Computed values

At the PET-MAD-S 1.6 (machine-learned potential) level, KRb3Na2Ir2Br12 [Cm] shows a transverse elastic wave velocity in the polycrystal of 1.195 km/s and a Θ_D (elastic) of 123.4 K.
At the DFT-PBEsol level, Ti3RhCo5Ir3 [P2/m] shows a transverse elastic wave velocity in the polycrystal of 3.350 km/s and a Θ_D (elastic) of 480.2 K.
According to PET-OMat-S (machine-learned potential), Pt12Si3Ge [Cm] has a transverse elastic wave velocity in the polycrystal of 1.735 km/s and a Θ_D (elastic) of 234.8 K.
At the DFT-PBEsol level, Fe2Pd3Au [P4/mmm] shows a transverse elastic wave velocity in the polycrystal of 2.347 km/s and a Θ_D (elastic) of 325.1 K.
According to MACE-MPA-0 (machine-learned potential), MgCd3S3Se [Pmmm] has a transverse elastic wave velocity in the polycrystal of 2.448 km/s and a Θ_D (elastic) of 295.7 K.
According to MACE-MPA-0 (machine-learned potential), Pt6CuAgZn [Fmm2] has a transverse elastic wave velocity in the polycrystal of 1.918 km/s and a Θ_D (elastic) of 259.1 K.
At the PET-OMat-S (machine-learned potential) level, Pd2PtAu7Ag [Cm] shows a transverse elastic wave velocity in the polycrystal of 1.291 km/s and a Θ_D (elastic) of 169.0 K.